We ran HSE on a Ga(Sn) center in ordered Sn0.2Ge0.8 [#88] (1 out of 6) and found that its substitution energy is 0.16 eV.